yttrium bismuth oxide YBiO₃ in R3̄, (101̄1) slab, 9.8 Å thick layer; WC; surface energy: 0.94 J/m2